Within r2SCAN, trigonal ordered W0.25Mo0.75N (P-3m1) (uniaxial strain ∥ [0001]: -1.5%) is found to have an a-axis lattice constant of 2.857 Å, a c-axis lattice parameter of 11.30 Å, a crystallographic density Dx of 10.97 g/cm^3, a mean nearest-neighbor separation of 2.155 Å, a minimum distance from N to its nearest neighbors of 2.133 Å and a longest N bond length in the first coordination shell of 2.202 Å.